First-principles data

DFT-r2SCAN gives a (112)-oriented surface of BaSrNi2O4 (barium strontium nickel oxide) in I4/mmm, No. 139 a surface energy of 0.7 J/m².
r2SCAN+rVV10 predicts that the (100) surface of MgCN2 in Pnma has a surface energy of 0.7 J/m².
DFT-r2SCAN gives the (10-2) surface of Na3BO3 in P21/c a surface energy of 0.6 J/m².
DFT-r2SCAN gives intermetallic Th4ScCoPd14(11-1) in C2/m, No. 12 a surface energy of 1.5 J/m².
DFT-r2SCAN predicts that the (12-32) surface of Ti6Mo2Ge in R-3 has a surface energy of 2.0 J/m².
r2SCAN+rVV10 predicts that half-Heusler InLiSn(111) has a surface energy of 0.7 J/m².
DFT-r2SCAN gives the (011) surface of FeNiGe in Cmcm a surface energy of 1.5 J/m².
DFT-r2SCAN predicts that Ca2Fe2NaNb2O12Y(310) in Cc, No. 9 (remark: may be polar) has a surface energy of 1.2 J/m².
DFT-r2SCAN gives B11PSi2(11-1) in Cm, No. 8 (remark: may be polar) a surface energy of 2.7 J/m².
DFT-r2SCAN predicts that a (110)-oriented surface of Mn2WSi (manganese tungsten silicide) in Fm-3m, No. 225 (no spin) has a surface energy of 3.1 J/m².
DFT-r2SCAN gives GeO6Tc2(100) in Pbcn, No. 60 a surface energy of 1.4 J/m².
DFT-r2SCAN gives NaNbO6SrV(021) in P21, No. 4 (remark: perhaps lowered by a distortion) a surface energy of 0.9 J/m².